Computed values

crystal; symmetry; method; mixing energy relative to SnSi3 and CSi3 in the P3 structure [meV/atom]
Sn2CSi9; P3; GGA-PBE; 26.76